Calculated properties

At the r2SCAN level, monoclinic Sc4GeAs2S (P2/m, No. 10) shows a unscreened plasma energy of free electrons of 2.36 eV, a least unscreened plasma energy over polarisations of 2.12 eV, a lowest plasmon of 17.54 eV, a sunlight absorbed by an opaque piece of 57 %, a daylight through a 10 nm film of 34 % and a width of hyperbolic range of 0.00 eV.